{"compound": "(11-20)-oriented RuIr surface", "space_group": "R-3m", "system": "8.1 Å thick film", "method": "DFT-PBE", "mean nearest-neighbor separation [angstrom]": 2.594, "geometric slab thickness excluding atomic radii [angstrom]": 6.546, "shortest interatomic distance [angstrom]": 2.565}
{"compound": "(001)-oriented Ti3O5 surface", "space_group": "Cmcm", "system": "14.9 Å thick film", "method": "DFT-PBEsol", "mean nearest-neighbor separation [angstrom]": 1.896, "geometric slab thickness excluding atomic radii [angstrom]": 13.55, "shortest interatomic distance [angstrom]": 1.766}